Simulation summary

[Boltzmann equation in r2SCAN+rVV10] ordered In₀.₅Al₀.₅Sb in R3m, temperature: 300: lattice thermal conductivity (κ_xx + κ_yy + κ_zz)/3 at 300 K (r2SCAN, BTE) = 16.37 W/(m K), lowest directional κ_L at 300 K (r2SCAN, phonon BTE) = 13.26 W/(m K), ratio of largest to smallest principal lattice thermal conductivity at 300 K from the phonon Boltzmann equation at the r²SCAN level = 1.35, mean ratio of phonon line width to phonon frequency at 300 K (DFT-BTE, r2SCAN) = 0.52 %, proportion of κ_L due to wave-like phonon tunnelling at 300 K (Boltzmann equation, r2SCAN) = 0.21 %
[r2SCAN+rVV10] SnCd₃ in Pm3̄m: magnetic moment per atom = 0.0 μ_B/atom
[r2SCAN] AlMnCr₂V in R3m: largest site-resolved magnetic moment = 2.76 Bohr magnetons, saturation magnetisation μ_0M_s = 0.00 T
[r2SCAN+rVV10] AlCaLiN₂ in P2₁/c: magnetic moment per atom = 0.0 μ_B/atom
[r2SCAN+rVV10] TaSn₂Se₂ in Fmm2: E_f = -0.5 eV per atom
[r2SCANh] Si2C in P43212: calculated band gap = 1.8 eV
[r2SCAN] zirconium pyrovanadate in Pa3̄, (100) facet: ionisation energy = 8.8 eV
[r2SCAN] ReAlO₄ in I4̄m2: calculated density = 6.92 g/cm^3, E_compound − E_competing phases = 190 meV/atom, cohesive energy of the solid = 5.94 eV per atom, N(E_F) = 0.14 per eV per atom
[r2SCAN] Zn₅CuPd₃ in C2/m, spin polarization neglected: cell volume per atom = 14 Å^3/atom
[r2SCAN] Zr3MnFe8 in R3m: calculated density = 7.48 g/cm^3, E_compound − E_competing phases = -20 meV/atom, cohesive energy of the solid = 4.98 eV per atom, N(E_F) = 0.40 per eV per atom
[r2SCAN+U] Ni₃MgO₄ in P4/mmm: cell volume per atom = 9 Å^3/atom
[r2SCAN] ordered Hf₀.₅Ti₀.₅B₂ in P6/mmm: calculated density = 8.11 g/cm^3, E_compound − E_competing phases = 12 meV/atom, cohesive energy of the solid = 7.05 eV per atom, N(E_F) = 0.11 per eV per atom